DFT results

hexagonal Bi3 Na1(0001) surface (space group P6₃/mmc, hexagonal), 5.6 Å slab | PBE+D3(BJ) (remark: doubtful: it includes the strain energy of another functional's geometry) | surface energy γ 0.49 J m⁻²
cubic Al1 Cu1 Ga1(110) surface (space group F4̄3m, cubic), 8.1 Å slab | PBEsol | average nearest-neighbor distance ⟨dNN⟩ 2.492 angstrom | height difference between the highest and lowest nuclei in the film 6.313 angstrom | shortest interatomic distance 2.478 angstrom
monoclinic Mo4 Ti3(110) surface (space group C2/m, monoclinic), 4.2 Å slab | PET-OMat-S (machine-learned potential) | surface energy γ 2.37 J m⁻²
monoclinic Co1 Cu2(100) surface (space group C2/m, monoclinic), 18.4 Å slab | PBE (remark: doubtful: it includes the strain energy of another functional's geometry) | surface energy γ 1.81 J m⁻²
tetragonal ordered Mg₀.₅Cd₀.₅S (space group P4/mmm, tetragonal) | r2SCAN | computed widest band gap in the vicinity of the Fermi level 0.712 eV | computed E_gap (HOMO-LUMO) 0.712 eV
monoclinic ordered Ga₀.₅Al₀.₅N(010) surface (space group Cm, monoclinic), 4.7 Å slab | PBE+D3 | ionisation energy 5.46 eV
rock-salt AlN(110) surface, 5.7 Å slab | PBE+D3(BJ) | conduction band minimum below the vacuum level 3.79 eV [lab value: AlN (phase not stated): electron affinity 1.9 eV (clean surface, approximate)]
trigonal ordered Bi₂Te₀.₂₅Se₀.₇₅ (space group P3m1, trigonal), substitutional In impurity at the Bi site (In(Bi)) (site 6 of 8), 1-in-32 replacement | LDA (remark: doubtful: it includes the strain energy of another functional's geometry) | substitution energy 0.37 eV
monoclinic Cd3 Os4 Si3(100) surface (space group C2/m, monoclinic), 7.0 Å slab | PBEsol | near-Fermi-level density of states (DOS, window half-width ≈ 0.2 eV) 0.909 states/eV per atom
monoclinic ordered In₀.₆₂₅Ga₀.₃₇₅P₀.₅Sb₀.₅ (space group Pm, monoclinic) | LAK (remark: doubtful: it includes the strain energy of another functional's geometry) | excess enthalpy over a mechanical mixture of R3m In₂PSb and R3m Ga₂PSb 7.772 meV atom⁻¹
rhombohedral ordered Cd₀.₅Zn₀.₅Se₀.₅Te₀.₅ (space group R3m, rhombohedral) | Stillinger-Weber (force field) | mean atomic volume 28.1 Å³ per atom
trigonal ordered SnSe₀.₅S₁.₅ (space group P3̄m1, trigonal), two-dimensional (2D) nanosheet, thickness 1 layer | LDA | ionisation energy 6.64 eV
rock-salt ScN(001) surface, 20.3 Å slab | PBE | surface energy γ 1.17 J m⁻²
Al4As2PSb (space group Cm) | GFN1-xTB (tight binding) | highest Gamma-point phonon wavenumber of the calculated cell 415.9 cm^-1 | excess enthalpy over a mechanical mixture of Cm Al₄As₃Sb and Cm Al₄P₃Sb -8.907 meV atom⁻¹
GeSi5C6 (space group P3m1), neutral H interstitial, 48-atom cell, from the pure elements | MACE-MPA-0 (machine-learned potential) | formation enthalpy 1.76 eV
cubic ordered Ta₀.₂₅Nb₀.₇₅C (space group Pm3̄m, cubic) | PET-OMat-S (machine-learned potential) | G_VRH 159.0 GPa | aggregate Young's modulus Y (VRH) 403.6 GPa | highest Gamma-point phonon wavenumber of the calculated cell 552.9 cm^-1 | excess enthalpy over a mechanical mixture of Fm3̄m TaC and Fm3̄m NbC -1.692 meV atom⁻¹
hexagonal Pt1 Ru1(112̄0) surface (space group P6̄m2, hexagonal), 9.6 Å slab | r2SCAN | near-Fermi-level density of states (DOS, window half-width ≈ 0.2 eV) 1.386 states/eV per atom
lonsdaleite Si(112̄0) surface, 5.7 Å thick hydrogen-passivated film | PBE (remark: doubtful: it includes the strain energy of another functional's geometry) | γ (relative to bulk and molecular H₂) 0.156 J m⁻²
nantokite (CuCl) | PBEsol | B0 62 GPa [lab value: bulk modulus 40 GPa (cubic ZnS type, mean cation polyhedral modulus, equals crystal's by symmetry)]
β-AlGaO3 (space group C2/m) | LDA | E_form -2.74 eV/atom
trigonal Ge2 Pb3 Si1(112̄0) surface (space group P3m1, trigonal), 9.0 Å slab | PBE (remark: doubtful) | near-Fermi-level density of states (DOS, window half-width ≈ 0.2 eV) 0.149 states/eV per atom
rhombohedral ordered Zn₀.₅Cd₀.₅Sc₂O₄ (space group R3m, rhombohedral) | PBEsol | E_form -2.86 eV/atom
BaSi6 (space group Cmcm) | LDA | E_form -0.16 eV/atom
orthorhombic Ir1 O4 Rh1 (space group Cmmm, orthorhombic) | PBE (remark: doubtful) | excess enthalpy over a mechanical mixture of P42/mnm RhO₂ and P42/mnm IrO₂ -20.55 meV atom⁻¹
Zn2Al5 (space group C2/m), Ni substituting for Zn, 1 in 10 | r2SCAN+rVV10 | near-Fermi-level density of states (DOS, window half-width ≈ 0.4 eV) 0.349 states/eV per atom
Sn2SiGe3 (space group Cm), (010) surface, 4.2 Å film, hydrogen-capped | PBE (remark: doubtful: it includes the strain energy of another functional's geometry) | γ (relative to bulk and molecular H₂) 0.325 J m⁻²
4H-SnS2 (space group P63mc) | r2SCAN+D3(BJ) | computed minimum direct energy gap 1.742 eV [lab value: SnS2 (CdI2 type (C6), P-3m1): smallest direct gap 2.88 eV (direct transition, optical absorption)]
hexagonal Ca1 Cu1 P1 (space group P6₃/mmc, hexagonal), substitutional Au impurity at the Cu site (Au(Cu)), 1-in-8 replacement | r2SCAN+SOC (remark: doubtful: the average over energy may be far from the value at the Fermi level itself, and can even change the other way) | near-Fermi-level density of states (DOS, window half-width ≈ 0.4 eV) 0.169 states/eV per atom
monoclinic ordered Si₁.₅Ge₁.₅N₄ (space group Pm, monoclinic) | SevenNet-l3i5 (machine-learned potential) | mean atomic volume 11.6 Å³ per atom
rhombohedral Bi2 Ge1 Te4 (space group R3̄m, rhombohedral), substitutional Sb impurity at the Te site (Sb(Te)) (6-fold site), 1-in-16 replacement | rev-vdW-DF2 | unit-cell edge length a 4.342 angstrom | cell parameter along the c axis 41.22 angstrom | average distance from the dopant site to its 6 nearest neighbors 3.072 angstrom | relative change in mean atomic volume -1.381 %
monoclinic Al2 Ge1 O7 Si1(010) surface (space group Cm, monoclinic), 3.9 Å slab | r2SCAN | ionisation energy 6.01 eV
trigonal C5 Si3 Ti2 (space group P3m1, trigonal), neutral Li at an interstitial site (Liᵢ), 30-atom supercell | r2SCAN | max. displacement of host atoms 1.034 angstrom